At the HSE level, a (010)-oriented surface of NbTa11 in #65 (13.9-Å-thick slab) shows a DOS within ~0.2 eV of EF of 1.008 states/eV per atom.
At the HSE level, a (11-20)-oriented surface of CoNi2Pd in #187 (5.1-Å-thick slab) (remark: doubtful: the run may have ended in a false, metastable or unconverged electronic or spin state) shows a DOS within ~0.2 eV of EF of 0.242 states/eV per atom, a spin polarization P close to the Fermi level of 8.54 % and a maximum local spin moment of 2.219 μ_B.
According to HSE, the (110) surface of Sc4O in Cmce (11.2 Å film) has a DOS within ~0.2 eV of EF of 0.945 states/eV per atom.
According to r²SCAN+rVV10, a (10-10)-oriented surface of MgNi in #194 (8.6-Å-thick slab) has a DOS within ~0.2 eV of EF of 0.636 states/eV per atom.
At the rev-vdW-DF2 level, a two-dimensional (2D) nanosheet of ReS4W in #8 (number of layers: 1) shows a DOS within ~0.2 eV of EF of 0.499 states/eV per atom.
At the vdW-DF level, a (110)-oriented surface of BaSr3Zn2 in #99 (5.5-Å-thick slab) (remark: doubtful) shows a DOS within ~0.2 eV of EF of 0.797 states/eV per atom.
According to r²SCAN+D3(BJ), AsYZr in #139 has a DOS within ~0.2 eV of EF of 0.797 states/eV per atom.
According to GGA-PBEsol, a (11-20)-oriented surface of C3Nb3Zr in #160 (7.9-Å-thick slab) has a DOS within ~0.2 eV of EF of 0.694 states/eV per atom.
According to HSE, Ga2MnRh3 in #164 has a DOS within ~0.2 eV of EF of 0.155 states/eV per atom, a spin polarization P close to the Fermi level of -10.32 % and a maximum local spin moment of 4.223 μ_B.
According to r²SCAN, a (010)-oriented surface of CrV11 in #65 (18.8-Å-thick slab) has a DOS within ~0.2 eV of EF of 1.534 states/eV per atom.
At the r²SCAN level, a (110)-oriented surface of Br6Fr2Nb in #225 (11.4-Å-thick slab) shows a DOS within ~0.2 eV of EF of 1.438 states/eV per atom.
At the GGA-PBEsol level, a (010)-oriented surface of Rh5Ti6V in #65 (12.9-Å-thick slab) shows a DOS within ~0.2 eV of EF of 0.881 states/eV per atom.
At the DFT-LDA level, Cu2GeSnY2 in #156 shows a DOS within ~0.2 eV of EF of 0.171 states/eV per atom.
According to HISS, a (101)-oriented surface of Ge3MoNb4 in #140 (4.5-Å-thick slab) has a DOS within ~0.2 eV of EF of 0.422 states/eV per atom.
According to optB86b-vdW, the (110) surface of TaPdZn2 in P4/mmm (4.1 Å film) (remark: doubtful: the k-mesh, or the interpolation on it, may be too coarse) has a DOS within ~0.2 eV of EF of 0.727 states/eV per atom.
At the r²SCAN+SOC level, the (11-20) surface of La2Zr3Zn2 in R3m (12.7 Å film) shows a DOS within ~0.2 eV of EF of 0.925 states/eV per atom.
At the HSE level, a (010)-oriented surface of Au6ScZr2 in #12 (7.7-Å-thick slab) shows a DOS within ~0.2 eV of EF of 0.434 states/eV per atom.
According to BEEF-vdW, AuMg4PtRh2 in #166 has a DOS within ~0.2 eV of EF of 0.193 states/eV per atom.
According to DFT-LDA, a (100)-oriented film of CoRh2W (thickness ≈ 8 Å, indexed as {0001} in the underlying hexagonal cell, Mo substituted for the outermost Co) has a DOS within ~0.2 eV of EF of 1.073 states/eV per atom and a maximum local spin moment of 0.001 μ_B.
At the GGA-PBEsol level, a (10-10)-oriented surface of CMoW in #164 (5.3-Å-thick slab) shows a DOS within ~0.2 eV of EF of 0.865 states/eV per atom.
At the r²SCAN-L level, NiSi2YZn in #119 shows a DOS within ~0.2 eV of EF of 0.229 states/eV per atom.
According to HSE, CrB-type yttrium monosilicide in #63 has a DOS within ~0.2 eV of EF of 0.408 states/eV per atom and a mean magnitude of the group velocity on the Fermi surface of 5.474 10⁵ m/s.
At the HSE level, a (11-20)-oriented surface of NiRu in #156 (5.3-Å-thick slab) shows a DOS within ~0.2 eV of EF of 0.347 states/eV per atom, a spin polarization P close to the Fermi level of -7.65 % and a maximum local spin moment of 2.157 μ_B.
At the GGA-PBEsol level, GaNiTi in #189 shows a DOS within ~0.2 eV of EF of 0.652 states/eV per atom.